DFT results

[PBEsol ΔSCF on r2SCAN+rVV10 geometries] clean (010)-oriented NiSi surface (Pnma convention, b shorter than a and c), surface Ni atom (bonded to H and 4 Si, and to Si of the adsorbate; 0.1 Å above the adsorbate-free surface's top heavy atom) beside reacted SiH3 (split into SiH2 (on Ni and Si) and H (on Si)), θ = 0.89 nm⁻² (remark: its lab check passed, but had no case like this; the thin slab distorts; the surface is metastable, as it has a lower form; other products may be lower): Ni 2p3/2 core-level shift with respect to the substrate line = -0.66 eV